First-principles data

## reaction Ti(cyclo[CCHCHCHCHCH])* → Ti* + cyclo[CCHCHCHCHCH]* on Al-terminated γ-TiAl(110)
harmonic transition-state theory on r2SCAN+rVV10//rev-vdW-DF2 results
remark: the same calculation in rev-vdW-DF2 missed its lab check on barriers; the energy of spin polarization is rev-vdW-DF2's; no saddle was found on the path; the slab's lower magnetic state isn't used
lg(k_fwd/s⁻¹) at 200 °C: -6.9
lg(k_fwd/s⁻¹) at 300 °C: -3.1
lg(k_fwd/s⁻¹) at 400 °C: -0.4

## pre-reaction complex of the gas-phase protolysis NbCl5 + CH3CH(CH3)OH → Nb(CH3CH(CH3)O)Cl4 + HCl, singlet spin state
ωB97X-D3(BJ) results
entropy with respect to the infinitely separated reactants (298 K, 1 bar): -163.6 J/(mol K)
q_Hirshfeld (first reactant fragment): -0.21 e

## SrRuO3/t-BaTiO3 (P4mm)/SrRuO3 (001) junction with RuO2-terminated electrodes at zero bias (short circuit), 17 cation planes thick, ending in BaO, cubic perovskite SrRuO3 strained to fit the film, abrupt single-domain model, with Ca in place of all the outermost cations at its top interface
r2SCAN+rVV10 results
remark: not checked against measurements
energy per unit area for upward polarization relative to downward: -0.01 J/m2
top-electrode voltage at which both polarization states are equally stable (to first order): 0.02 V

## loss of one Br atom from adsorbed SiBrI to the surface, forming SiI* and Br*, on Si-terminated TiSi2 (C54) (111)
RPBE//rev-vdW-DF2 results
remark: the saddle has no imaginary mode on a rigid slab
E_TS − E_IS, with the adsorbed reactant as initial state: 0.64 eV

## clean β-Ga2O3(010), reaction Ga* + 3 HCl(g) + pyridine(g) → Ga vacancy holding 3 H + GaCl3(py)(g) (py = pyridine) at a top Ga atom (originally bonded to 3 O), simulation cell with a 1.37 nm² cross-section parallel to the surface
rev-vdW-DF2//r2SCAN+rVV10 results
remark: not checked against measurements; the surface is metastable, as it has a lower form
net reaction energy per atom removed: -5.14 eV

## single gas-phase pair of neutral Sr and Cs atoms, energies in the center-of-mass system, collision at zero impact parameter, lowest state found
scalar-relativistic r2SCAN results
remark: not checked against measurements
minimum approach distance at an energy of 1 eV: 2.994 angstrom
minimum approach distance at an energy of 3 eV: 2.500 angstrom
minimum approach distance at an energy of 10 eV: 2.048 angstrom
minimum approach distance at an energy of 30 eV: 1.674 angstrom
minimum approach distance at an energy of 100 eV: 1.295 angstrom
minimum approach distance at an energy of 300 eV: 0.977 angstrom

## organosilicate glass (SiCOH) with one methyl group to three Si (modelled as Si30C10O55H30), reaction Si-O + HCl → Si-Cl + H-O of one molecule with one Si-O bond, at one 1.65 Å bond picked for a low transition state, with the attacked Si bonded to 3 O and 1 C, and the leaving O to 2 Si at an angle of 122° to the bond, with the molecule beside it, before it reacts
r2SCAN+rVV10 results
remark: the glass is a bond-switching model
internuclear distance r between the attacked silicon and the leaving oxygen: 1.67 angstrom
interatomic distance from the attacked Si center to the Cl of the reacting molecule: 4.21 angstrom
d(Cl_molecule–H_transferred): 1.29 angstrom
O(leaving)–H(transferred) distance: 1.95 angstrom

## gas-phase reaction AlMe3(CO) → AlMe3 + CO
a collision-limit estimate on CCSD(T)//PBE0-D3(BJ) results
remark: not checked against measurements; at the collision or kT/h limit
log10 of an upper bound on the high-pressure rate constant in s⁻¹ at 200 °C: 13.0

## oxygen vacancy in amorphous mixed In–Zn oxide, metal ratio In:Zn = 2:1, 168-atom supercell, sample 3, E_F at the CBM, referenced to ½O2
HISS results
remark: a learned potential made the glass; not checked against measurements
min. E_f over sites (charge state 0): 2.67 eV

## Ir (iridium) (Fm-3m, No. 225), Co on Ir's site at the intrinsic stacking fault on (111)
r2SCAN results
cobalt Bader net charge at the nearest site to the fault plane: 0.61 e
distance between cobalt and its closest atom, for Co on the site nearest the fault plane: 2.697 angstrom
Q_Bader(Co), far from the fault: 0.61 e
Co nearest-neighbour distance far from the fault plane: 2.7 angstrom
relaxation volume at a bulk-like site far from the fault plane: -2.4 Å3

## acid ionization of [Ga(C2H7NO)(H2O)4]³⁺ in water to H⁺ and the conjugate base [Ga(C2H7NO)(OH)(H2O)3]²⁺, ligand, in any protonation state: ethanolamine
PBE0-D3(BJ)/SMD//B3LYP-D4 with 12 explicit outer waters results
remark: the same calculation in ωB97M-V/SMD missed its lab check; the method's mean absolute error on like measurements is 2.2 log units
pKa (25 °C): 1.5

## 3.0×10²¹ cm⁻³ Al-doped SiC (polytype 4H, P63mc, C-site dopant fraction 6.25%), r2SCAN cell dimensions of the dopant-free crystal, periodic neutral dopants, h site 4-fold coordinated by Si, local point group 3m, spin-orbit effects excluded
r2SCAN results
remark: not checked against measurements
calculated intrinsic band gap of the host material: 2.605 eV

## ionization of the monoanion [RuO3(OH)(H2O)]⁻ to the dianion [RuO3(OH)2]²⁻ and H⁺ in aqueous media
ωB97M-V/C-PCM//B3LYP-D4 with no outer waters and a literature proton hydration energy results
remark: the same calculation in ωB97M-V/SMD missed its lab check
pKa (25 °C): 14.0

## one Au atom on free-standing pristine monolayer 1H-WSe2, at 2% biaxial tension
r2SCAN+rVV10 results
remark: not checked against measurements
energy barrier for passing through the monolayer from the landing site: 2.91 eV

## 4H-SiC (P63mc), Ta on Si's site, 4H polytype, quasi-cubic (k) Si site, charge +1, no free-carrier scattering, 1e20 defects/cm³
PBEsol (partly with r2SCAN force constants) + T-matrix and Boltzmann transport results
remark: the same calculation in r2SCAN missed its lab check on dopants that give free carriers; from a small supercell, whose images affect the defect strongly
average phonon-defect relaxation rate 1/τ at 2 THz, mass mismatch only: 4.0 ns⁻¹
average phonon-defect relaxation rate 1/τ at 3 THz, mass mismatch only: 52 ns⁻¹
average phonon-defect relaxation rate 1/τ at 4 THz, mass mismatch only: 670 ns⁻¹
average phonon-defect relaxation rate 1/τ at 6 THz, mass mismatch only: 110 ns⁻¹
average phonon-defect relaxation rate 1/τ at 8 THz, mass mismatch only: 59 ns⁻¹
average phonon-defect relaxation rate 1/τ at 12 THz, mass mismatch only: 68 ns⁻¹

## cyclic C(CHCH3)CHCHCHCH adsorbed on the Ru(0001) surface
rev-vdW-DF2 results
adsorption zero-point energy difference, adsorbed minus free state: -0.02 eV
q_Bader(ads): -0.46 e
adsorption-induced work function change at a coverage of one adsorbate per 1.02 nm²: -0.96 eV
highest harmonic wavenumber of the adsorbate: 3099 cm⁻¹